Calculated properties

DFT (PBEsol) gives Pd4GeHf in P-6m2 a mass density of 11.96 g/cm3, a mean nearest-neighbor separation of 2.619 Å, a lattice parameter a of 4.455 Å, a c of 5.466 Å and a mean distance between the hafnium site and the 11 closest atoms of 2.784 Å.
DFT-LDA gives RuPt2NiSi2 in R-3m (at 20 GPa) a mass density of 13.74 g/cm3, a mean nearest-neighbor separation of 2.416 Å, a shortest Ni–X distance (X in the first shell) of 2.304 Å, a first-shell Ni bond distance (max.) of 2.304 Å and a volume strain εV of -14.61 %.
DFT (PBE) predicts that gamma-Si3N4 in Fd-3m (-0.5% biaxial strain in the (001) plane) has a mass density of 3.971 g/cm3, a mean nearest-neighbor separation of 1.811 Å, a shortest Si–X distance (X in the first shell) of 1.782 Å, a first-shell Si bond distance (max.) of 1.895 Å and an εzz (z normal to the (001) plane) of 0.357 %. As measured, unstrained Si3N4 (γ (cubic spinel), Fd-3m) has a density of 4.012 g/cm³ (polycrystal).
PBE+D3(BJ) predicts that orthorhombic In5GaAsBi5 in #25 has a mass density of 8.740 g/cm3, a mean nearest-neighbor separation of 3.025 Å, a lattice parameter a of 4.807 Å, a b-axis lattice constant of 4.810 Å, a c of 14.49 Å and a mean distance between the arsenic site and the 4 closest atoms of 2.876 Å.
DFT (PBE) gives tetragonal CoMn3 in #123 (remark: doubtful) a mass density of 7.951 g/cm3, a mean nearest-neighbor separation of 2.476 Å, a lattice parameter a of 4.049 Å, a c of 2.849 Å and a mean distance between the manganese site and the 8 closest atoms of 2.476 Å.
DFT (PBEsol) predicts that monoclinic La4O3Te3 in #10 has a mass density of 6.576 g/cm3, a mean nearest-neighbor separation of 2.620 Å, a lattice parameter a of 7.543 Å, a b-axis lattice constant of 3.880 Å, a c of 8.924 Å and a cell angle beta (conventional cell) of 107.5 deg.
DFT (PBEsol) predicts that monoclinic Bi2Sb2P3Br3 in #8 has a mass density of 5.702 g/cm3, a mean nearest-neighbor separation of 2.596 Å, a lattice parameter a of 21.12 Å, a b-axis lattice constant of 3.803 Å, a c of 7.274 Å and a cell angle beta (conventional cell) of 97.70 deg.
DFT (PBEsol) gives NaP in P4/mmm a mass density of 2.620 g/cm3, a mean nearest-neighbor separation of 2.787 Å, a lattice parameter a of 2.787 Å, a c of 4.404 Å and a mean distance between the phosphorus site and the 12 closest atoms of 2.899 Å.
DFT (PBEsol) predicts that γ-Ge3N4 in #227 (+0.75% biaxial strain in the (001) plane) has a mass density of 6.469 g/cm3, a mean nearest-neighbor separation of 1.928 Å, a shortest N–X distance (X in the first shell) of 1.904 Å, a first-shell N bond distance (max.) of 2.004 Å and an εzz (z normal to the (001) plane) of -0.636 %. Experimentally, unstrained Ge3N4 (γ, spinel, Fd-3m) has a density of 6.57 g/cm³.
r2SCAN meta-GGA gives Ga4C in R-3m a mass density of 6.263 g/cm3, a mean nearest-neighbor separation of 2.421 Å, a lattice parameter a of 3.213 Å, a c of 25.88 Å and a shortest interatomic distance involving Ga of 2.151 Å.
DFT (PBEsol) gives orthorhombic Sb2V2P3Cl3 in #25 a mass density of 4.200 g/cm3, a mean nearest-neighbor separation of 2.377 Å, a lattice parameter a of 3.393 Å, a b-axis lattice constant of 9.031 Å, a c of 7.027 Å and a mean distance between the vanadium site and the 5 closest atoms of 2.323 Å.
rev-vdW-DF2 predicts that BaSiN2 in P-6m2 has a mass density of 3.519 g/cm3, a mean nearest-neighbor separation of 2.229 Å, a lattice parameter a of 3.861 Å, a c of 7.070 Å and a mean distance between the barium site and the 3 closest atoms of 2.229 Å.
r2SCAN meta-GGA gives W2Ta2Ge3Si5 in Pm a mass density of 10.35 g/cm3, a mean nearest-neighbor separation of 2.642 Å, a lattice parameter a of 4.662 Å, a b-axis lattice constant of 4.645 Å, a c of 8.063 Å and a cell angle beta (conventional cell) of 90.26 deg.
DFT (PBEsol) gives tetragonal Lu2CsCAs in #99 a mass density of 5.977 g/cm3, a mean nearest-neighbor separation of 2.649 Å, a lattice parameter a of 4.605 Å, a c of 7.466 Å and a mean distance between the lutetium site and the 2 closest atoms of 2.371 Å.
DFT (PBEsol) gives cubic perovskite KBiO3 in Pm-3m (at 2 GPa) a mass density of 6.711 g/cm3, a mean nearest-neighbor separation of 2.265 Å and a mean distance between the bismuth site and the 6 closest atoms of 2.092 Å.
DFT (PBE) gives trigonal WHfN2 in #164 a mass density of 14.70 g/cm3, a mean nearest-neighbor separation of 2.227 Å, a lattice parameter a of 2.939 Å, a c of 5.893 Å and a mean distance between the tungsten site and the 6 closest atoms of 2.205 Å.
DFT (PBEsol) gives TaRe2 in I4/mmm a mass density of 19.70 g/cm3, a mean nearest-neighbor separation of 2.718 Å, a lattice parameter a of 3.150 Å, a c of 9.398 Å and a mean distance between the rhenium site and the 8 closest atoms of 2.726 Å.
DFT (PBEsol) gives InF3 in P321 a mass density of 4.036 g/cm3, a mean nearest-neighbor separation of 2.068 Å, a lattice parameter a of 5.845 Å, a c of 7.168 Å and a shortest interatomic distance involving In of 2.068 Å. As measured, InF3 (hexagonal, R-3c) has a density of 4.39 g/cm³ (298 K).
DFT (PBE) gives Bi2CdS4 in I-42d a mass density of 5.772 g/cm3, a mean nearest-neighbor separation of 2.633 Å, a lattice parameter a of 9.575 Å, a c of 8.266 Å and a mean distance between the bismuth site and the 6 closest atoms of 2.859 Å.
DFT (PBEsol) gives rhombohedral AlCo8Ta3 in #160 a mass density of 12.01 g/cm3, a mean nearest-neighbor separation of 2.444 Å, a lattice parameter a of 4.670 Å, a c of 22.88 Å and a mean distance between the cobalt site and the 6 closest atoms of 2.335 Å.
r2SCAN meta-GGA gives orthorhombic NbBiCa2O6 in #38 a mass density of 3.778 g/cm3, a mean nearest-neighbor separation of 2.001 Å, a lattice parameter a of 7.421 Å, a b-axis lattice constant of 5.958 Å, a c of 9.504 Å and a mean distance between the calcium site and the 5 closest atoms of 2.354 Å.
DFT (PBEsol) predicts that LiCo2AlO4 in C2/m has a mass density of 5.319 g/cm3, a mean nearest-neighbor separation of 1.959 Å, a lattice parameter a of 10.99 Å, a b-axis lattice constant of 2.794 Å, a c of 4.813 Å and a cell angle beta (conventional cell) of 114.3 deg.
DFT (PBEsol) gives L12 TaCo3 in Pm-3m a mass density of 12.85 g/cm3, a mean nearest-neighbor separation of 2.538 Å, a lattice parameter a of 3.589 Å and a mean distance between the tantalum site and the 12 closest atoms of 2.538 Å. Experimentally, it has a density of 12.25 g/cm³ (α, Cu3Au type, X-ray density, metastable phase, X-ray diffraction) and a = 3.647 Å (α, Cu3Au type, metastable phase, X-ray diffraction).
DFT (PBEsol) predicts that trigonal Ga2InLuO6 in #164 has a mass density of 7.490 g/cm3, a mean nearest-neighbor separation of 1.988 Å and a lattice parameter a of 3.372 Å.